Calculated properties

Formula  Symmetry  Method  Electron effective mass m* [m_e]
Na<sub>4</sub>GaCl<sub>5</sub>  C2/m, #12  DFT-r2SCAN  2.10
cubic perovskite RbHgF<sub>3</sub>  -  DFT-r2SCAN  0.37
Cs<sub>5</sub>AgO<sub>2</sub>Se  P4/mmm, #123  r2SCAN+rVV10  1.20
MgB<sub>2</sub>S<sub>4</sub>  P2<sub>1</sub>/c, #14  DFT-r2SCAN  1.30
BaMg(SeO<sub>4</sub>)<sub>2</sub>  R-3, #148  DFT-r2SCAN  0.57
C26H32N4O8Zn  P-1  r2SCAN+rVV10  4.30
Ca<sub>2</sub>BiTaO<sub>6</sub>  Cmc2<sub>1</sub>, #36  DFT-r2SCAN  0.91
Ba<sub>2</sub>CeThP<sub>4</sub>  P2/m, #10  r2SCAN+rVV10  2.60
KAs<sub>2</sub>Se<sub>4</sub>  P-1, #2  r2SCAN+rVV10  0.56
Ba2ScOsO6  Fm-3m  DFT-r2SCAN  0.72
CaSc2Se4  Cmcm  DFT-r2SCAN  0.64
Ru<sub>2</sub>O<sub>3</sub>F<sub>3</sub>  R-3, #148  DFT-r2SCAN  1.10